low-density a-InGaZnO₄ (ρ = 4.75 g/cm³), O atom (bonded to 1 In and 3 Zn at 1.92 to 2.27 Å), defect-free, quenched sample 4; r2SCAN with semicore states (remark: such values missed their lab check; a learned potential made the glass); quadrupole coupling C_Q of ¹⁷O: -0.60 MHz